Simulation summary

Formula; Space group; System; Functional; Remark; Result
Hf3Zr5N8; P3m1; Ta substituting for Zr (site 2 of 5), 6.67% Ta; DFT (PBEsol); -; density of states N(E) averaged over approximately EF ± 0.4 eV 0.265 states/eV per atom
MnPd7; #225; silver substitutional on palladium (next to 12 Pd), substitution level 1/28; HSE06 hybrid DFT; not the ground state; "density of states N(E) averaged over approximately EF ± 0.4 eV 0.510 states/eV per atom; spin polarization near the Fermi level -63.22 %; M_tot per cell 27.34 μ_B; maximum atom-resolved spin moment 4.521 μ_B"
Sr2AuAg3Al4; #115; neutral aluminum antisite on the silver site (5-fold site), supercell size: 30 atoms; HSE06 hybrid DFT; -; density of states N(E) averaged over approximately EF ± 0.4 eV 0.377 states/eV per atom
HfTa5N6; #164; phosphorus substitutional on nitrogen (site 3 of 3), substitution level 1/24; HISS; -; density of states N(E) averaged over approximately EF ± 0.4 eV 0.213 states/eV per atom
Ru7Rh2Pt; #187; -; r2SCAN meta-GGA; -; density of states N(E) averaged over approximately EF ± 0.4 eV 0.960 states/eV per atom
MnIr3; I4/mmm; neutral Ir-on-Mn antisite, 32-atom cell; DFT (PBEsol); -; "density of states N(E) averaged over approximately EF ± 0.4 eV 0.913 states/eV per atom; spin polarization near the Fermi level 2.76 %; M_tot per cell 1.475 μ_B; maximum atom-resolved spin moment 2.519 μ_B"
SrInBi2; #123; -; MS-PBEl; -; density of states N(E) averaged over approximately EF ± 0.4 eV 0.477 states/eV per atom
MgCo; #227; -; HSE12s; -; "density of states N(E) averaged over approximately EF ± 0.4 eV 0.298 states/eV per atom; spin polarization near the Fermi level -9.52 %; maximum atom-resolved spin moment 2.419 μ_B"
SrAgCu2Sb2; P-3m1; -; HSE06 hybrid DFT; -; density of states N(E) averaged over approximately EF ± 0.4 eV 0.359 states/eV per atom
L12 Pt3In; -; -; WC; -; density of states N(E) averaged over approximately EF ± 0.4 eV 0.699 states/eV per atom
Pd5CuSn2; #55; neutral vacant palladium site (site 1 of 3), supercell size: 32 atoms; HSE03; -; density of states N(E) averaged over approximately EF ± 0.4 eV 0.314 states/eV per atom
Pd2Si; #157; tungsten substitutional on silicon (site 2 of 2), substitution level 1/9; DFT (PBEsol); -; density of states N(E) averaged over approximately EF ± 0.4 eV 0.243 states/eV per atom